{"compound": "Ru(CH2CHCH2)(cod) adsorbed on Ru(0001)", "system": "cod: 1,5-cyclooctadiene", "method": "rev-vdW-DF2", "remark": "this method missed its lab check", "formation energy referenced to solid Ru and gas-phase CH4 and H2 [eV]": 9.12}
{"compound": "amorphous Si36F8O68 representing fluorosilicate glass (SiOF) with 7 at.% F", "system": "reaction Si-F + HF → Si-F + HF of one molecule with one Si-F bond, at one 1.58 Å bond picked as typical, with the attacked Si bonded to F at 1.58, O at 1.60, O at 1.61 and O at 1.61 Å, and the leaving F to 1 Si, in the product", "method": "r2SCAN+rVV10", "remark": "the glass is a bond-switching model", "internuclear distance r between the attacked silicon and the fluorine of the attacking molecule [Å]": 1.58}
{"compound": "3C-SiC", "space_group": "F-43m", "system": "interstitial H, 3C polytype, charge 0, spin 1/2, about Cs symmetry, nucleus: C with 4 Si at 1.89 Å, 6.11 Å from the atom with the most spin, mean of 3 alike", "method": "HSE06", "remark": "this charge is never the stable one; the cell is far too small for this state", "smallest-magnitude principal component of the carbon-13 HFC tensor [MHz]": 12.5, "intermediate-magnitude principal value of the ¹³C hyperfine tensor [MHz]": 12.5, "largest-magnitude principal component of the carbon-13 HFC tensor [MHz]": 12.6, "core-polarization contribution to the ¹³C isotropic hyperfine coupling constant [MHz]": 0.41}
{"compound": "BaGe2Li", "space_group": "Pnma", "system": "r2SCAN cell and atomic positions, with c > a > b", "method": "r2SCAN + Boltzmann transport with a constant relaxation time", "remark": "this method missed its lab check on Hall coefficients for a constant mean free path; the mean Hall coefficient's sign depends on the scattering that is assumed; so anisotropic that a polycrystal's value can lie far from the mean", "normal Hall coefficient at 295 K (low field along a, negative for n-type conduction) [×10⁻¹⁰ m³/C]": 4.10, "low-field Hall coefficient R0 for H ∥ b at T = 295 K [×10⁻¹⁰ m³/C]": 1.71, "ordinary part of the weak-field Hall coefficient at 295 K for H//c (RH < 0 if electron-like) [×10⁻¹⁰ m³/C]": 3.10, "ordinary ⟨RH⟩ (295 K, B → 0, orientation average) [×10⁻¹⁰ m³/C]": 2.97}